{"compound": "GeSi4C4Sn", "space_group": "Imm2", "method": "GFN1-xTB (tight binding)", "electronic DOS in a window of about ±0.2 eV centered on the Fermi energy [states/eV per atom]": 0.184, "G_H [GPa]": 93.51, "Young's modulus (Voigt–Reuss–Hill average) [GPa]": 236.3}
{"compound": "LiHg₂Si₂", "space_group": "P4/mbm", "method": "DFT-PBE", "electronic DOS in a window of about ±0.2 eV centered on the Fermi energy [states/eV per atom]": 0.400}